Calculated properties

SCAN run on Cs2GeCl2At2 (I4/mmm) finished: ΔE_f = -1.47 eV atom⁻¹
DFT-PBEsol run on Sr₂ZrPbO₆ (I4/m, No. 87) finished: ΔE_f = -2.57 eV atom⁻¹
DFT (r2SCAN) run on Na₂MnSnSe₄ (I4̄, No. 82) finished: ΔE_f = -0.94 eV atom⁻¹
SevenNet-0 (machine-learned potential) run on HfTiS2Se2 (P2/m) (remark: doubtful: it includes the strain energy of another functional's geometry) finished: ΔE_f = -1.32 eV atom⁻¹
r²SCAN+rVV10 run on Cu₃Ag₆In₂ (C2/m, No. 12) finished: ΔE_f = 0.04 eV atom⁻¹
hybrid DFT (HSE06) run on CdSnSeTe (Amm2, No. 38) (remark: doubtful: it includes the strain energy of another functional's geometry) finished: ΔE_f = -0.26 eV atom⁻¹
SevenNet-0+D3(BJ) (machine-learned potential) run on Rb₄HfS₄ (I4̄2m, No. 121) finished: ΔE_f = -1.35 eV atom⁻¹
DFT (r2SCAN) run on Li3Y3Pd2PtSi3 (Imm2) finished: ΔE_f = -0.79 eV atom⁻¹
OFR2 run on YCuSi (P6₃/mmc, No. 194) finished: ΔE_f = -0.72 eV atom⁻¹
r²SCAN+SOC run on In₂GaBN₄ (I4̄2m, No. 121) finished: ΔE_f = -0.24 eV atom⁻¹
DFT (r2SCAN) run on CaPb₂Te₃ (P3̄m1, No. 164) finished: ΔE_f = -0.97 eV atom⁻¹
DFT-PBEsol run on Ti₃Pd₁₃ (P6̄m2, No. 187) finished: ΔE_f = -0.51 eV atom⁻¹
MACE-MPA-0 (machine-learned potential) run on In₄AlP₃Sb₂ (Imm2, No. 44) finished: ΔE_f = -0.19 eV atom⁻¹
RPA@r²SCAN run on Mo₂Ru₃ (I4/mmm, No. 139) finished: ΔE_f = 0.24 eV atom⁻¹
RPA@PBEsol run on VMnIrNi (Pmmm) (remark: doubtful: it includes the strain energy of another functional's geometry) finished: ΔE_f = -0.31 eV atom⁻¹
vdW-DF2 run on TiCo₇ (Fm3̄m, No. 225) (remark: doubtful: it includes the strain energy of another functional's geometry) finished: ΔE_f = -0.01 eV atom⁻¹